Computed values

PBEsol on HSE06 bands + SOC run on ZnSiN2 (R3m), at 5 GPa (remark: doubtful) finished: c-axis μp at 300 K = 13.15 cm²/(V s)
PBEsol on HSE06 bands + SOC run on YSc₂InN₄ (yttrium scandium indium nitride) (I4/mmm) finished: c-axis μp at 300 K = 1.963 cm²/(V s), longitudinal hole mobility μh (along the stress, T = 300 K) = 138.4 cm²/(V s), average hole mobility perpendicular to the stress at 300 K = 70.19 cm²/(V s)
PBEsol on HSE06 bands + SOC run on ZrTiS₄ (zirconium titanium sulfide) (P3̄m1) finished: c-axis μp at 300 K = 89.91 cm²/(V s), hole drift mobility perpendicular to the plane of strain (T = 300 K) = 89.91 cm²/(V s)
PBEsol on HSE06 bands + SOC run on WSSe (P3̄m1) (remark: doubtful) finished: c-axis μp at 300 K = 166.7 cm²/(V s), hole drift mobility perpendicular to the plane of strain (T = 300 K) = 166.7 cm²/(V s)